Q: What does GGA-PBE give for intermetallic Nd<sub>2</sub>Au<sub>2</sub>GaBi (space group P-6m2)?
A: The net moment is 1.21 μB per atom.

Task: estimate the GGA-PBE result for NbMn2 (space group P63/mmc) (-1% uniaxial strain along [11-20]).
Answer: net moment 0.23 μB per atom

Task: estimate the GGA-PBEsol result for mercury vanadium sulfide (HgV<sub>2</sub>S<sub>4</sub>) (space group Fd-3m).
Answer: net moment 0.56 μB per atom

Q: What does GGA-PBE give for MnFePtPd (space group Pmmm) (at 10 GPa)?
A: The net moment is 0.00 μB per atom.

Task: estimate the GGA-PBEsol result for rubidium nickel chloride (RbNiCl<sub>3</sub>) (space group P6<sub>3</sub>/mmc) (-1% biaxial strain in the (0001) plane).
Answer: net moment 0.40 μB per atom

Task: estimate the WC result for a free-standing 2D crystal of VTaS<sub>2</sub>Se<sub>2</sub>.
Answer: net moment 0.21 μB per atom

Q: What does GGA-PBEsol give for stannite SnCoAg<sub>2</sub>S<sub>4</sub>?
A: The net moment is 0.36 μB per atom.

Q: What does HSE06 hybrid DFT give for lithium niobium cobalt oxide (Li<sub>4</sub>NbCo<sub>3</sub>O<sub>8</sub>) (space group R-3m)?
A: The net moment is 0.62 μB per atom.

Task: estimate the DFT-LDA result for Fe2CoNi (space group Pmmm) (-0.5% uniaxial strain along [010]).
Answer: net moment 1.16 μB per atom

Task: estimate the PBE+U result for lithium cobalt tin oxide (Li<sub>10</sub>CoSn<sub>3</sub>O<sub>12</sub>) (space group C2).
Answer: net moment 0.12 μB per atom

Task: estimate the r2SCAN+rVV10 result for tin vanadium sulfide (SnVS<sub>4</sub>) (space group P-3m1).
Answer: net moment 0.19 μB per atom

Q: What does HSEsol give for Pb2NiMoO6 (space group Fm-3m)?
A: The net moment is 0.20 μB per atom.

Q: What does PBE+U give for MnCa<sub>8</sub>Si<sub>2</sub>O<sub>14</sub> (space group C2)?
A: The net moment is 0.12 μB per atom.

Q: What does RPBE give for bcc Fe (space group Im-3m)?
A: The net moment is 2.23 μB per atom.
Measurements on it find a saturation moment per atom of 2.219 μB (bcc).

Task: estimate the PW91 result for intermetallic Mg<sub>2</sub>ScV (space group Pmmm) (spins ferromagnetic).
Answer: net moment 0.74 μB per atom

Task: estimate the GGA-PBEsol result for intermetallic Fe<sub>3</sub>Pt<sub>4</sub>Ni<sub>5</sub> (space group Pmmm) (+2.4% uniaxial strain along [001]).
Answer: net moment 1.13 μB per atom

Task: estimate the r2SCAN meta-GGA result for NbMn2Al (space group Fm-3m) (on the lattice of VMn2Al).
Answer: net moment 0.50 μB per atom

Q: What does DFT-LDA give for a free-standing 2D crystal of cerium telluride (CeTe<sub>3</sub>) (remark: doubtful)?
A: The net moment is 0.17 μB per atom.

Task: estimate the GGA-PBE result for Ti3VO8 (space group Cm) (-1% biaxial strain in the (001) plane).
Answer: net moment 0.08 μB per atom

Q: What does DFT-LDA give for lanthanum iron oxide (LaFeO<sub>3</sub>) (space group Pm-3m) (on the lattice of LaAlO3)?
A: The net moment is 0.54 μB per atom.
When unstrained LaFeO3 (orthorhombic perovskite, Pnma) is measured, the saturation moment per atom is 0.0088 μB (single crystal, in a saturating field, weak ferromagnetic moment of canted antiferromagnet).

Q: What does RPBE give for intermetallic MnFePt<sub>2</sub>Ni<sub>4</sub> (space group C2/m)?
A: The net moment is 1.22 μB per atom.

Task: estimate the SCAN result for bismuth ruthenium iron oxide (BiRuFe<sub>2</sub>O<sub>6</sub>) (space group R3) (at 5 GPa) (remark: not the ground state).
Answer: net moment 0.70 μB per atom

Q: What does HSE06 hybrid DFT give for titanium vanadium oxide (TiVO<sub>4</sub>) (space group I-4m2)?
A: The net moment is 0.17 μB per atom.

Q: What does DFT-LDA give for Fe<sub>2</sub>PbOS<sub>2</sub> (space group Pmmn)?
A: The net moment is 0.87 μB per atom.

Task: estimate the DFT-LDA result for Fe3CoPdNi (space group P4mm).
Answer: net moment 1.76 μB per atom

Task: estimate the GGA-PBEsol result for ruthenium iridium vanadium oxide (RuIr<sub>2</sub>VO<sub>8</sub>) (space group Cmm2) (on the lattice of RuIr2NbO8).
Answer: net moment 0.05 μB per atom

Q: What does PBE+U give for NaLiMn3O6 (space group C2)?
A: The net moment is 0.45 μB per atom.

Q: What does DFT-LDA give for intermetallic MnNi<sub>3</sub>Al<sub>2</sub> (space group P4/mmm) (-1.5% uniaxial strain along [100])?
A: The net moment is 0.69 μB per atom.

Q: What does GGA-PBE give for intermetallic Ti<sub>3</sub>Nb<sub>2</sub>Mn<sub>7</sub> (space group P-3m1)?
A: The net moment is 0.00 μB per atom.

Task: estimate the r2SCAN meta-GGA result for LiMgVO4 (space group Cmcm).
Answer: net moment 0.00 μB per atom

Q: What does r2SCAN meta-GGA give for VBa<sub>2</sub>OF<sub>6</sub> (space group Cc)?
A: The net moment is 0.10 μB per atom.

Task: estimate the GGA-PBEsol result for intermetallic CoNi<sub>4</sub>Cu<sub>5</sub> (space group P-6m2) (remark: doubtful).
Answer: net moment 0.17 μB per atom